Calculated properties

Compound & Symmetry & System & Theory & Remark & Volume change per Ag atom (from the pure host) [Å³] \\
\hline
Cu (copper) & Fm-3m & ordered Ag-for-Cu substitution (1 per 16 Cu sites), Cu15Ag, neutral, Im-3m symmetry & DFT (r2SCAN) & good to about 1 Å³ & 6.3 \\